Calculated properties

* amorphous indium gallium zinc oxide with an atomic ratio of In:Ga:Zn = 5:1:6, In atom (with a share of the trapped electrons; neighbours O at 2.13, 2.27, 2.27, 2.28 and 2.37 Å; nearest metal Zn at 2.94 Å; 2.2 Å from the defect) at an O vacancy (charge 0; the missing O was bonded to 3 In; nearest metals In at 1.5 Å, In at 2.2 Å, In at 2.6 Å, In at 3.5 Å and Zn at 3.5 Å): DFT-r2SCAN (remark: a learned potential made the glass; includes a lasting rearrangement of the glass) excess s-electron population in the atomic sphere over that of the same atom in the absence of the defect 0.09
* amorphous indium gallium zinc oxide with an atomic ratio of In:Ga:Zn = 2:1:1, Ga atom (with a share of the trapped electrons; neighbours O at 1.88, 2.01, 2.02 and 2.04 Å; nearest metal Ga at 2.64 Å; 1.94 Å from the defect) at an O vacancy with one H 2.1 Å away (charge -1; as H on metal; the missing O was bonded to 2 Ga and 1 Zn; the metals nearest to the vacant site are Ga at 1.6 Å, Zn at 1.9 Å, Ga at 1.9 Å, Ga at 2.7 Å and Zn at 3.4 Å): DFT-r2SCAN (remark: a learned potential made the glass; it may ionize in a larger cell; metals trap two of the electrons, and in HSE06 such forms are almost never as stable as charge +1) excess s-electron population in the atomic sphere over that of the same atom in the absence of the defect 0.06
* amorphous In-Zn-O with In:Zn = 5:1, In atom (with a share of the trapped electrons; neighbours O at 2.14, 2.16, 2.17 and 2.18 Å; nearest metal In at 3.05 Å; 5.47 Å from the defect) at interstitial H (charge -1; as a hydroxyl; nearest metals In at 2.6 Å, In at 2.7 Å, In at 2.7 Å, In at 3.0 Å and In at 3.1 Å): DFT-r2SCAN (remark: a learned potential made the glass; it may ionize in a larger cell; metals trap two of the electrons, and in HSE06 such forms are almost never as stable as charge +1; includes a lasting rearrangement of the glass) excess s-electron population in the atomic sphere over that of the same atom in the absence of the defect 0.07
* amorphous In-Ga-Zn oxide (In:Ga:Zn = 1:4:1), Ga atom (with a share of the trapped electrons; neighbours O at 1.88, 1.90 and 1.91 Å; nearest metal Ga at 2.44 Å; 2.62 Å from the defect) at an O vacancy holding one H (charge -1; as H on metal; the missing O was bonded to 1 In, 2 Ga and 1 Zn; nearest metals Ga at 1.7 Å, Zn at 2.1 Å, In at 2.3 Å, Ga at 2.6 Å and Ga at 3.4 Å): DFT-r2SCAN (remark: a learned potential made the glass; metals trap two of the electrons, and in HSE06 such forms are almost never as stable as charge +1; includes a lasting rearrangement of the glass) excess s-electron population in the atomic sphere over that of the same atom in the absence of the defect 0.17
* amorphous In-Ga-O with In:Ga = 1:5, In atom (with a share of the trapped electrons; neighbours O at 2.14, 2.17, 2.21 and 2.22 Å; nearest metal Ga at 2.75 Å; 3.59 Å from the defect) at an O vacancy holding one H (charge -1; as H on metal; the missing O was bonded to 1 In and 2 Ga; nearest metals In at 1.9 Å, Ga at 2.0 Å, Ga at 2.8 Å, Ga at 3.5 Å and Ga at 3.6 Å): DFT-r2SCAN (remark: a learned potential made the glass; it may ionize in a larger cell; metals trap two of the electrons, and in HSE06 such forms are almost never as stable as charge +1) excess s-electron population in the atomic sphere over that of the same atom in the absence of the defect 0.17
* amorphous indium gallium zinc oxide with an atomic ratio of In:Ga:Zn = 5:1:3, In atom (with a share of the trapped electrons; neighbours O at 2.10, 2.24, 2.25 and 2.33 Å; nearest metal Zn at 2.58 Å; 2.61 Å from the defect) at interstitial H (charge -1; as a hydroxyl; nearest metals In at 2.5 Å, In at 2.6 Å, In at 2.6 Å, Ga at 2.7 Å and Zn at 3.0 Å): DFT-r2SCAN (remark: a learned potential made the glass; it may ionize in a larger cell; metals trap two of the electrons, and in HSE06 such forms are almost never as stable as charge +1) excess s-electron population in the atomic sphere over that of the same atom in the absence of the defect 0.16
* amorphous indium gallium zinc oxide with an atomic ratio of In:Ga:Zn = 3:1:1, Zn atom (with a share of the trapped electrons; neighbours O at 1.95 and 2.04 Å; H at 1.68 Å; nearest metal In at 2.57 Å; 1.68 Å from the defect) at an O vacancy holding one H (charge -1; as H on metal; the missing O was bonded to 2 In and 2 Zn; nearest metals Zn at 1.7 Å, Zn at 1.9 Å, In at 2.4 Å, Zn at 2.5 Å and Ga at 3.2 Å): DFT-r2SCAN (remark: a learned potential made the glass; it may ionize in a larger cell; metals trap two of the electrons, and in HSE06 such forms are almost never as stable as charge +1; includes a lasting rearrangement of the glass) excess s-electron population in the atomic sphere over that of the same atom in the absence of the defect 0.09
* amorphous indium gallium zinc oxide with an atomic ratio of In:Ga:Zn = 1:1:2, Zn atom (with a share of the trapped electrons; neighbours O at 1.91, 1.95 and 2.02 Å; nearest metal In at 2.60 Å; 2.06 Å from the defect) at an O vacancy with one H 3.1 Å away (charge -1; as H on metal; the missing O was bonded to 2 Ga and 1 Zn; the metals nearest to the vacant site are In at 1.8 Å, Zn at 2.1 Å, Ga at 2.7 Å, In at 3.0 Å and Ga at 3.1 Å): DFT-r2SCAN (remark: a learned potential made the glass; it may ionize in a larger cell; metals trap two of the electrons, and in HSE06 such forms are almost never as stable as charge +1) excess s-electron population in the atomic sphere over that of the same atom in the absence of the defect 0.05
* amorphous In-Zn-O with In:Zn = 2:1, In atom (with a share of the trapped electrons; neighbours O at 2.16, 2.17 and 2.19 Å; H at 1.91 Å; nearest metal In at 2.91 Å; 1.56 Å from the defect) at an O vacancy with one H 2.5 Å away (charge -1; as H on metal; the missing O was bonded to 4 In; the metals nearest to the vacant site are In at 1.6 Å, In at 1.9 Å, In at 2.4 Å, In at 2.6 Å and Zn at 3.6 Å): DFT-r2SCAN (remark: a learned potential made the glass; it may ionize in a larger cell; metals trap two of the electrons, and in HSE06 such forms are almost never as stable as charge +1) excess s-electron population in the atomic sphere over that of the same atom in the absence of the defect 0.11
* amorphous indium gallium zinc oxide with an atomic ratio of In:Ga:Zn = 4:1:1, In atom (with a share of the trapped electrons; neighbours O at 2.11, 2.18 and 2.20 Å; nearest metal In at 2.77 Å; 2.84 Å from the defect) at interstitial H (charge -1; as a hydroxyl; nearest metals Ga at 2.5 Å, Ga at 2.5 Å, In at 2.6 Å, In at 2.7 Å and In at 2.8 Å): DFT-r2SCAN (remark: a learned potential made the glass; the structure isn't a minimum in HSE06; metals trap two of the electrons, and in HSE06 such forms are almost never as stable as charge +1) excess s-electron population in the atomic sphere over that of the same atom in the absence of the defect 0.19
* amorphous Ga-Zn oxide (Ga:Zn = 1:5), Zn atom (with a share of the trapped electrons; neighbours O at 1.99, 2.00 and 2.17 Å; nearest metal Ga at 2.44 Å; 1.78 Å from the defect) at an O vacancy holding one H (charge -1; as H on metal; the missing O was bonded to 1 Ga and 3 Zn; nearest metals Ga at 1.6 Å, Zn at 1.8 Å, Zn at 2.1 Å, Zn at 2.7 Å and Ga at 3.2 Å): DFT-r2SCAN (remark: a learned potential made the glass; metals trap two of the electrons, and in HSE06 such forms are almost never as stable as charge +1) excess s-electron population in the atomic sphere over that of the same atom in the absence of the defect 0.08